Calculated properties

Task: estimate the harmonic transition-state theory on r2SCAN+rVV10//rev-vdW-DF2 result for adsorbed Si2H6 + adsorbed I → adsorbed SiH3SiH2 + adsorbed HI on Si-terminated Mo3Si(110) (remark: the same calculation in rev-vdW-DF2 missed its lab check on barriers; an adsorbate has partly split).
Answer: log10 of the forward rate constant in site⁻¹ s⁻¹ at 200 °C and unit coverages -2.4, log10 of the forward rate constant in site⁻¹ s⁻¹ at 300 °C and unit coverages 0.5, log10 of the forward rate constant in site⁻¹ s⁻¹ at 400 °C and unit coverages 2.6 and log10 of the backward rate constant in site⁻¹ s⁻¹ at 300 °C and unit coverages 5.0

Task: estimate the harmonic transition-state theory on r2SCAN+rVV10//rev-vdW-DF2 result for CH3CCH* dissociation to CH3CC* + H* on the Al3Sc(111) surface exposing both Al and Sc (remark: the same calculation in rev-vdW-DF2 missed its lab check on barriers).
Answer: log₁₀ of the forward rate constant kf (s⁻¹) at 200 °C -0.8, log₁₀ of the forward rate constant kf (s⁻¹) at 300 °C 1.7, log₁₀ of the forward rate constant kf (s⁻¹) at 400 °C 3.4, log10 of the backward rate constant in site⁻¹ s⁻¹ at 300 °C and unit coverages 2.8 and log10 γ at 300 °C, γ = reaction probability per gas-surface collision 0.0